Computed values

Within HSE06+BSE, RbAgSiCl6 in P312 (at 4 GPa) is found to have an exciton binding energy (lowest direct state) of 1.202 eV, a reflectivity R(λ = 589 nm) of 9.592 % and an index of refraction at 589 nm of 1.897.
C7H8S in P2_1, No. 4 (+2.4% biaxial strain in the (010) plane) was studied in HSE06+BSE, where its exciton binding energy (lowest direct state) equals 1.284 eV and its n_BSE(589 nm) equals 1.863.
Within HSE06+BSE, AlCl3 in C2/c, No. 15 (at 2 GPa) is found to have an exciton binding energy (lowest direct state) of 0.923 eV, a lowest dipole-allowed exciton energy of 4.748 eV and a n_BSE(589 nm) of 1.894. As measured, AlCl3 (C2/m) at ambient pressure has a refractive index of 1.56 (at 589 nm).
Sc4SrPbO8 in P-31m, No. 162 was studied in HSE06+BSE, where its exciton binding energy (lowest direct state) equals 0.731 eV, its lowest dipole-allowed exciton energy equals 3.743 eV and its n_BSE(589 nm) equals 2.197.
C3H6N8 in P-1, No. 2 was studied in HSE06+BSE, where its exciton binding energy (lowest direct state) equals 1.118 eV, its lowest dipole-allowed exciton energy equals 4.171 eV and its n_BSE(589 nm) equals 1.919.
MgCaO2 in Pmmn, No. 59 was studied in HSE06+BSE, where its exciton binding energy (lowest direct state) equals 0.677 eV and its n_BSE(589 nm) equals 1.913.
Within G0W0+BSE, scheelite WSrO4 is found to have an exciton binding energy (lowest direct state) of 1.806 eV, a lowest dipole-allowed exciton energy of 5.658 eV and a n_BSE(589 nm) of 1.873. Experimentally, it has a refractive index of 1.8719 (at 589 nm, along c).
Sn2H2Cl4 in P2_1/c, No. 14 (at 1 GPa) was studied in HSE06+BSE, where its exciton binding energy (lowest direct state) equals 0.738 eV, its lowest dipole-allowed exciton energy equals 3.605 eV and its n_BSE(589 nm) equals 2.168.
scheelite WCaO4 (+1.5% uniaxial strain along [001]) was studied in G0W0+BSE, where its exciton binding energy (lowest direct state) equals 1.425 eV, its lowest dipole-allowed exciton energy equals 4.995 eV and its n_BSE(589 nm) equals 2.021. In experiments on unstrained WCaO4 (tetragonal, I41/a), the refractive index is 1.92 (anisotropic).
ZnN6 in C2 (+2.4% biaxial strain in the (010) plane) was studied in HSE06+BSE, where its exciton binding energy (lowest direct state) equals 2.564 eV and its lowest dipole-allowed exciton energy equals 4.115 eV.
C14H24Si2 in C2/m, No. 12 was studied in HSE06+BSE, where its exciton binding energy (lowest direct state) equals 2.516 eV and its n_BSE(589 nm) equals 1.745.
Within HSE06+BSE, SbNO2F6 in Cmmm, No. 65 is found to have an exciton binding energy (lowest direct state) of 3.331 eV, a lowest dipole-allowed exciton energy of 4.281 eV, a reflectivity R(λ = 589 nm) of 4.179 % and an index of refraction at 589 nm of 1.514.
BaTeCl6 in C2, No. 5 was studied in HSE06+BSE, where its exciton binding energy (lowest direct state) equals 0.486 eV and its lowest dipole-allowed exciton energy equals 2.454 eV.
InMgCl5 in Immm, No. 71 was studied in HSE06+BSE, where its exciton binding energy (lowest direct state) equals 0.990 eV and its lowest dipole-allowed exciton energy equals 2.697 eV.
cubic CdRbF3 was studied in G0W0+BSE, where its exciton binding energy (lowest direct state) equals 1.350 eV, its lowest dipole-allowed exciton energy equals 6.583 eV, its strong-absorption onset (α = 10 μm⁻¹) equals 6.360 eV, its reflectivity R(λ = 589 nm) equals 4.264 % and its index of refraction at 589 nm equals 1.520.
Within HSE06+BSE, HAlSeO5 in C2/c, No. 15 is found to have an exciton binding energy (lowest direct state) of 1.571 eV and a n_BSE(589 nm) of 1.743.
NaLiHfF6 in P312 was studied in HSE06+BSE, where its exciton binding energy (lowest direct state) equals 3.578 eV, its lowest dipole-allowed exciton energy equals 7.188 eV and its n_BSE(589 nm) equals 1.543.
C3H12GaN in R3m, No. 160 (at 2 GPa) was studied in HSE06+BSE, where its exciton binding energy (lowest direct state) equals 1.695 eV, its lowest dipole-allowed exciton energy equals 5.324 eV and its n_BSE(589 nm) equals 1.761.
Within HSE06+BSE, HfSiO4 in I41/amd (+0.5% uniaxial strain along [001]) is found to have an exciton binding energy (lowest direct state) of 1.009 eV, a lowest dipole-allowed exciton energy of 6.614 eV and a n_BSE(589 nm) of 2.020.
CaCdMo2O8 in I-4 was studied in HSE06+BSE, where its exciton binding energy (lowest direct state) equals 0.770 eV, its reflectivity R(λ = 589 nm) equals 14.19 % and its index of refraction at 589 nm equals 2.209.
Within HSE06+BSE, CClF3 in Cmc2_1, No. 36 (at 6 GPa) is found to have an exciton binding energy (lowest direct state) of 3.491 eV, a lowest dipole-allowed exciton energy of 7.264 eV and a n_BSE(589 nm) of 1.621.
GaScRbF7 in Amm2, No. 38 (-1.2% uniaxial strain along [001]) was studied in HSE06+BSE, where its exciton binding energy (lowest direct state) equals 1.527 eV, its lowest dipole-allowed exciton energy equals 6.101 eV and its n_BSE(589 nm) equals 1.596.
COTe in R3m, No. 160 (at 1 GPa) was studied in HSE06+BSE, where its exciton binding energy (lowest direct state) equals 2.083 eV and its lowest dipole-allowed exciton energy equals 3.165 eV.
InSbF6 in R-3, No. 148 was studied in HSE06+BSE, where its exciton binding energy (lowest direct state) equals 1.214 eV, its lowest dipole-allowed exciton energy equals 3.465 eV and its n_BSE(589 nm) equals 1.845.